According to r2SCAN, tetragonal NbAs (space group I4$_1$md, #109) (shear strain of +1.12% between the [001] and [110] directions) has a ⟨d$_{NN}$⟩ of 2.619 Å, a shortest Nb nearest-neighbour distance of 2.619 Å and a longest Nb–neighbour distance in the first coordination sphere of 2.632 Å.
According to r2SCAN, tetragonal ZrSnO$_3$ (space group P4mm, #99) (uniaxial [110] strain of -1%) (remark: doubtful) has a ⟨d$_{NN}$⟩ of 2.094 Å.
According to PBEsol, triclinic Mg$_2$As$_2$O$_7$ (space group P-1, #2) (lattice fixed to that of Mg$_2$V$_2$O$_7$) has a ⟨d$_{NN}$⟩ of 1.753 Å and a mean distance between the arsenic site and the 4 closest atoms of 1.720 Å.
At the r2SCAN level, hexagonal Hf$_2$CAs (space group P6$_3$/mmc, #194) (under biaxial strain of +2% in the (0001) plane, other dimensions fixed) shows a ⟨d$_{NN}$⟩ of 2.467 Å, a shortest Hf nearest-neighbour distance of 2.376 Å and a longest Hf–neighbour distance in the first coordination sphere of 2.376 Å.
At the PBEsol level, monoclinic Sn$_3$CdPb$_2$S$_6$ (space group C2/m, #12) (uniaxial ε_[100] = -3%, ε$_⊥$ = 0) shows a ⟨d$_{NN}$⟩ of 2.694 Å, a shortest S nearest-neighbour distance of 2.573 Å and a longest S–neighbour distance in the first coordination sphere of 3.040 Å.
According to r2SCAN, hexagonal CuV$_6$TeSe (space group P-6, #174) (lattice fixed to that of Ti$_6$CuTeSe) has a ⟨d$_{NN}$⟩ of 2.556 Å and an average V-site bond length (first coordination sphere) of 2.890 Å.
According to PBEsol, monoclinic GaTlZnSe$_2$Te$_2$ (space group C2, #5) (lattice fixed to that of ZnInGaSe$_2$Te$_2$) has a ⟨d$_{NN}$⟩ of 2.526 Å and a mean distance between the thallium site and the 4 closest atoms of 2.763 Å.
At the r2SCAN level, rhombohedral Zn$_2$Cd$_5$S$_6$Se (space group R3m, #160) (uniaxial ε_[0001] = -3%, ε$_⊥$ = 0) shows a ⟨d$_{NN}$⟩ of 2.437 Å, a shortest Zn nearest-neighbour distance of 2.296 Å and a longest Zn–neighbour distance in the first coordination sphere of 2.464 Å.
According to PBEsol, CaCu5-type Ni$_5$La (space group P6/mmm, #191) (shear strain of +1.12% between the [0001] and [11-20] directions) has a ⟨d$_{NN}$⟩ of 2.481 Å, a shortest Ni nearest-neighbour distance of 2.408 Å and a longest Ni–neighbour distance in the first coordination sphere of 2.457 Å.
At the r2SCAN level, rhombohedral AlScYLaO$_6$ (space group R3, #146) (uniaxial ε_[11-20] = -1.5%, ε$_⊥$ = 0) shows a ⟨d$_{NN}$⟩ of 2.009 Å, a shortest La nearest-neighbour distance of 2.295 Å and a longest La–neighbour distance in the first coordination sphere of 2.310 Å.
At the r2SCAN level, tetragonal HfCaN$_2$ (space group I4$_1$/amd, #141) (lattice fixed to that of CaTiN$_2$) shows a ⟨d$_{NN}$⟩ of 2.156 Å and a mean distance between the hafnium site and the 6 closest atoms of 2.226 Å.
According to PBEsol, tetragonal MnZnAsO (space group P4/nmm, #129) (UUDD spin arrangement) has a ⟨d$_{NN}$⟩ of 2.249 Å.
According to HSE06, cubic RbTl$_2$AsF$_6$ (space group Fm-3m, #225) (lattice fixed to that of Cs$_2$RbAsF$_6$) has a ⟨d$_{NN}$⟩ of 2.382 Å and a mean distance between the thallium site and the 12 closest atoms of 3.373 Å.
According to r2SCAN, Pb3SSeTe (space group Imm2) (cell parameters taken from Sn3SSeTe) has a ⟨d$_{NN}$⟩ of 2.990 Å and a mean distance between the lead site and the 6 closest atoms of 3.065 Å.
According to r2SCAN, hexagonal AlCo$_2$ (space group P6$_3$/mmc, #194) (lattice fixed to that of Pd$_2$Al) has a ⟨d$_{NN}$⟩ of 2.561 Å and an average Co-site bond length (first coordination sphere) of 2.769 Å.
At the HSE06 level, rhombohedral In$_2$ZnGeO$_6$ (space group R3, #146) (uniaxial ε_[0001] = -2.4%, ε$_⊥$ = 0) shows a ⟨d$_{NN}$⟩ of 1.954 Å, a shortest In nearest-neighbour distance of 2.098 Å and a longest In–neighbour distance in the first coordination sphere of 2.241 Å.
At the r2SCAN level, tetragonal Mo$_4$W$_5$ (space group I4/mmm, #139) (uniaxial ε_[110] = +4.5%, ε$_⊥$ = 0) shows a ⟨d$_{NN}$⟩ of 2.740 Å, a shortest W nearest-neighbour distance of 2.740 Å and a longest W–neighbour distance in the first coordination sphere of 2.825 Å.
According to r2SCAN, tetragonal Au$_3$NiHf$_8$ (space group P4/mmm, #123) (lattice fixed to that of Hf$_8$NiCu$_3$) has a ⟨d$_{NN}$⟩ of 2.841 Å and a mean distance between the gold site and the 12 closest atoms of 2.977 Å.
At the PBEsol level, monoclinic In$_3$Pd$_4$Co (space group P2/m, #10) (under biaxial strain of +1.6% in the (001) plane, other dimensions fixed) shows a ⟨d$_{NN}$⟩ of 2.740 Å, a shortest Co nearest-neighbour distance of 2.709 Å and a longest Co–neighbour distance in the first coordination sphere of 2.928 Å.
According to PBEsol, Cd5SnSTeSe4 (space group Cm) (on the lattice of Pb5SnSTeSe4) has a ⟨d$_{NN}$⟩ of 2.618 Å and a mean distance between the cadmium site and the 6 closest atoms of 3.080 Å.
According to PBEsol, RbLi2YCl6 (space group R-3) (on the lattice of RbLi2BiCl6) has a ⟨d$_{NN}$⟩ of 2.635 Å and a mean distance between the yttrium site and the 6 closest atoms of 2.625 Å.
According to r2SCAN, LaBiAl2O6 (space group P4/mmm) (on the lattice of LaLuAl2O6) has a ⟨d$_{NN}$⟩ of 2.012 Å and a mean distance between the bismuth site and the 12 closest atoms of 2.629 Å.
According to r2SCAN, orthorhombic W$_2$B$_3$ (space group Imm2, #44) (under biaxial strain of +1% in the (100) plane, other dimensions fixed) has a ⟨d$_{NN}$⟩ of 1.998 Å, a shortest W nearest-neighbour distance of 2.267 Å and a longest W–neighbour distance in the first coordination sphere of 2.430 Å.
According to PBEsol, monoclinic CrCa$_2$SbO$_6$ (space group C2/m, #12) (spiral order, spins rotating in 120° steps) has a ⟨d$_{NN}$⟩ of 2.042 Å.